Computed values

According to optB88-vdW, Li6SnSi2F18 in P3 (remark: doubtful: it includes the strain energy of another functional's geometry) has a mixing enthalpy with respect to P321 Li₂SnF₆ and P321 Li₂SiF₆ of 3.895 meV/atom.